{"formula": "K2Cd", "sg": "P6/mmm, no. 191", "case": "fixed K2Ag cell", "xc": "r²SCAN", "mean NN distance [angstrom]": 3.530, "⟨d⟩ from the Cd site to its 14 NNs [angstrom]": 3.878}
{"formula": "A15 Ta3Au", "sg": "Pm-3n", "case": "+2.4% uniaxial strain along [110], other dimensions held", "xc": "EAM (force field)", "energy difference ΔE with respect to the unstrained lattice [meV per atom]": 8.195, "longitudinal stress in uniaxial tension (+) or compression (−) [GPa]": 5.763}